Simulation summary

vdW-DF predicts that Pb2SnSSe2 (Imm2, No. 44) has a V/N of 30.5 Å^3/atom.
PBEsol gives ordered Si0.5Sn0.5 (Cm, No. 8) (at a pressure of 3 GPa) a V/N of 25.4 Å^3/atom.
LDA predicts that Ca4TeO3 (Pm-3m, No. 221) has a CBM effective mass of 0.44 m_e.
LDA predicts that MgLaAgP2 (P3m1) has a Debye temperature ΘD from the average sound velocity of 358.2 K.